Calculations on the reaction Hf(MeCp)(NH3)* → Hf(MeCp)* + NH3* on Hf/N-terminated HfN(100) with optB88-vdW//rev-vdW-DF2 (remark: the same calculation in rev-vdW-DF2 missed its lab check) yield an activation energy (E_a) relative to the adsorbed reactant state of 0.72 eV. With optB86b-vdW, we obtain for a parallel bilayer of H-WTe2 on GaS in AbbA BcB stacking (stacking sequence read from the bottom up, capital letters denote anions, lattice-matched by strain) (remark: not checked against measurements; sensitive to the choice of valence shells) a vertical separation between the closest atomic planes of neighboring layers of 3.363 angstrom.